Calculated properties

Ba4SbICl4 in Cm by HSE06 (remark: doubtful: the cell and its end members may not have kept one structure) => mixing energy relative to Ba4SbI5 and Ba4SbCl5 in the C2/m structure -6.387 meV atom⁻¹
V2Co3 in I4/mmm, at 16 GPa by r2SCAN (remark: without LO-TO splitting) => highest optical phonon frequency at Γ 333 cm⁻¹
Ag2SiSe3 in Cmc2_1 by BLYP => hole effective mass (harmonic mean over directions) 0.736 mₑ
Ta6Mn4CoPd intermetallic in I4/mmm by PBEsol => K_0 243 GPa
BaCaZnAg intermetallic in Amm2 by PBEsol => average DOS within approximately ±0.2 eV of the Fermi level 0.714 states/eV per atom, mean magnitude of the group velocity on the Fermi surface 4.070 10⁵ m/s, Voigt–Reuss–Hill shear modulus 11.07 GPa, Hill-averaged Young's modulus 29.20 GPa, isotropically averaged Drude plasma energy 3.578 eV, product of resistivity and electron mean free path, averaged over directions 19.46 10⁻¹⁶ Ω m²
Cd2ZnTe3 in P3m1, +0.5% biaxial strain in the (0001) plane by SevenNet-0 (machine-learned potential) => lowest zone-center optical phonon frequency (negative if imaginary) 27.78 cm⁻¹
BeCu2Br2Cl2 in Fmm2 by GFN1-xTB (tight binding) => mean atomic volume 23.3 A^3/atom
ScMnAsO in P4/nmm, +1% (001) biaxial strain by r2SCAN => strain perpendicular to the (001) plane -0.900 %
ordered Mg0.5Cd0.5O in R3m, at 4 gigapascals by PBEsol (remark: doubtful) => average electronic part of the relative permittivity 4.851, mean long-wavelength refractive index 2.203
Ga3N2P in P31m by LAK => computed direct band gap 0.775 eV
ordered La2Se0.75S2.25 in Pm by HSE06 => density 5.278 g cm⁻³, mean NN distance 2.914 Å, length of lattice vector a 7.695 Å, b 4.165 Å, unit cell dimension c 16.07 Å, angle β between the conventional lattice vectors a and c 90.05 deg
TaCu2Al intermetallic in P4/mmm by LDA => lowest zone-center optical phonon frequency (negative if imaginary) 134.6 cm⁻¹
BeZnSe2 in R3m, +1% uniaxial strain along [0001] by r2SCAN => mean atomic volume 20.1 A^3/atom
MnPt intermetallic in Pmma by r2SCAN => length of lattice vector a 4.478 Å, b 2.834 Å, unit cell dimension c 4.670 Å, density 14.01 g cm⁻³, mean NN distance 2.699 Å
Pt2Mo-type VNi2, -0.8% (010) biaxial strain by r2SCAN => computed electronic band gap 0.00 eV
SrAuBi in P-6m2 by HSE06 => formation energy per atom -0.77 eV per atom
lithium copper scandium telluride (LiCuSc2Te4) in I-42m by LDA => K_0 39 GPa
HfZr3Pd2 in P4mm by r2SCAN+SOC => average DOS within approximately ±0.2 eV of the Fermi level 0.644 states/eV per atom
Ag2Ga2STe3 in C2, at 1.5 gigapascals by LDA => lowest zone-center optical phonon frequency (negative if imaginary) 22.55 cm⁻¹
ScPdGa5 intermetallic in P4/mmm by WC => formation energy per atom -0.53 eV per atom
VTiCN in R3m, at 5 GPa by HSE06 => lowest zone-center optical phonon frequency (negative if imaginary) 203.8 cm⁻¹
lithium magnesium zinc arsenide (Li2MgZnAs2) in P-4m2 by GAM => lowest zone-center optical phonon frequency (negative if imaginary) 91.78 cm⁻¹
SrOCl in C2/m by r2SCAN+D3(BJ) (remark: doubtful: it relaxed to a cell whose proportions differ from the given one's by over 8%) => formation energy per atom -2.50 eV per atom
SnSiC in P-3m1 by PBEsol => average DOS within approximately ±0.2 eV of the Fermi level 0.136 states/eV per atom, Voigt–Reuss–Hill shear modulus 46.10 GPa, Hill-averaged Young's modulus 119.4 GPa, C11 181.3 GPa, C12 40.66 GPa, C13 51.69 GPa